Simulation summary

Crystal  System  Theory  Remark  Total energy relative to the ferroelectric orthorhombic phase (Pca21) [meV per formula unit]
monoclinic (P21/c) ZrO2 with Y on 6.25% of the cation sites and Ta on 6.25% of the cation sites  stress-free, one quasi-random Zr28Y2Ta2O64 cell  LDA  not checked against measurements  -33.8